PBEsol predicts that Cu2CdVS2Se2 (space group Fmm2) (remark: without LO-TO splitting) has a top zone-centre optical mode of 408 cm^-1.